Calculated properties

| compound | case | theory | remark | log10(k<sub>des</sub>/s⁻¹) at 200 °C | log10(k<sub>des</sub>/s⁻¹) at 300 °C | log10(k<sub>des</sub>/s⁻¹) at 400 °C |
|---|---|---|---|---|---|---|
| EtCpH adsorbed on Ni(111) | EtCpH: 1-ethylcyclopentadiene | detailed balance with unit sticking on optB88-vdW//rev-vdW-DF2 | the same calculation in rev-vdW-DF2 missed its lab check on binding energies | 0.0 | 3.2 | 5.4 |
| Al(Me-amd)(C2H5)2 adsorbed on Al/Co-terminated CoAl(110) | Me-amd: N,N'-dimethylacetamidinate | detailed balance with unit sticking on r2SCAN+rVV10//rev-vdW-DF2 | the same calculation in rev-vdW-DF2 missed its lab check on binding energies; the slab's lower magnetic state isn't used | -1.7 | 2.3 | 5.1 |
| C<sub>2</sub>H<sub>4</sub>(ads) on Rh(211) | - | detailed balance with unit sticking on rev-vdW-DF2 | this method missed its lab check on binding energies | -0.6 | 2.3 | 4.4 |
| N(CH3)3 adsorbed on Al-terminated γ-TiAl(110) | - | detailed balance with unit sticking on optB88-vdW//rev-vdW-DF2 | the same calculation in rev-vdW-DF2 missed its lab check on binding energies | 5.8 | 7.6 | 8.9 |
| C<sub>2</sub>H<sub>2</sub> on Al/Ni-terminated NiAl(110) | - | detailed balance with unit sticking on optB88-vdW//rev-vdW-DF2 | the same calculation in rev-vdW-DF2 missed its lab check on binding energies | -4.3 | -0.6 | 2.0 |
| SiCl3F adsorbed on Si-terminated hexagonal MoSi2(10-11) | - | detailed balance with unit sticking on optB88-vdW//rev-vdW-DF2 | the same calculation in rev-vdW-DF2 missed its lab check on binding energies | 11.2 | 11.9 | 12.4 |
| CH3CHCHCCH adsorbed on Al/Ir-terminated IrAl(110) | - | detailed balance with unit sticking on optB88-vdW//rev-vdW-DF2 | the same calculation in rev-vdW-DF2 missed its lab check on binding energies | -7.4 | -2.7 | 0.7 |
| SiI3CH3 adsorbed on Si-terminated C54-TiSi2(111) | - | detailed balance with unit sticking on r2SCAN+rVV10//rev-vdW-DF2 | the same calculation in rev-vdW-DF2 missed its lab check on binding energies | 10.9 | 11.9 | 12.6 |